Computed values

compound; symmetry; case; functional; remark; result
Zr3CN2; P-3m1; +2% biaxial strain in the (0001) plane; PBE; -; density of states within about 0.2 eV of the Fermi level 0.304 states/eV per atom
BAlAsBi; P3m1, No. 156; -; r2SCAN; -; "density of states within about 0.2 eV of the Fermi level 0.351 states/eV per atom; mean Fermi velocity 9.227 10⁵ m/s"
NaTiNBr; R3m; +2% biaxial strain in the (11-20) plane, other dimensions held; PBEsol; doubtful; "density of states within about 0.2 eV of the Fermi level 0.372 states/eV per atom; spin polarisation near the Fermi level 46.29 %"
W3Ge2Si4; C2/m, No. 12; -; PBE; doubtful; density of states within about 0.2 eV of the Fermi level 0.120 states/eV per atom
Ru; Im-3m; -; LDA (VWN); -; "density of states within about 0.2 eV of the Fermi level 2.034 states/eV per atom; mean Fermi velocity 3.612 10⁵ m/s"
TiNb2TaC4; P2/m, No. 10; +3.6% uniaxial strain along [010]; r2SCAN; -; "density of states within about 0.2 eV of the Fermi level 0.340 states/eV per atom; energy relative to the unstrained cell 21.10 meV/atom; uniaxial stress, positive in tension 16.35 GPa"
MgAg2In; Fm-3m, No. 225; on the lattice of MgAg2Cd; r2SCAN; -; "density of states within about 0.2 eV of the Fermi level 0.192 states/eV per atom; mean Fermi velocity 14.99 10⁵ m/s"
Cd2Bi; P63/mmc, No. 194; at 1.5 GPa; PBE; doubtful; density of states within about 0.2 eV of the Fermi level 0.485 states/eV per atom
Ta3Ti2C5; I4/mmm, No. 139; -; PBEsol; -; density of states within about 0.2 eV of the Fermi level 0.304 states/eV per atom
PdReSe4; P3m1, No. 156; at 0.5 GPa; PBE; -; "density of states within about 0.2 eV of the Fermi level 1.034 states/eV per atom; largest spin moment on one atom 0.000 μB"
HfZr4N5; I4/m, No. 87; -1% uniaxial strain along [001]; PBEsol; -; "density of states within about 0.2 eV of the Fermi level 0.312 states/eV per atom; energy relative to the unstrained cell 2.375 meV/atom; uniaxial stress, positive in tension -6.264 GPa"
Ga2CO; P3m1; -; PBE; -; density of states within about 0.2 eV of the Fermi level 0.131 states/eV per atom